At the DFT-r2SCAN level, IrCu₂ [P-62m, no. 189] shows an E_f of 0.23 eV per atom.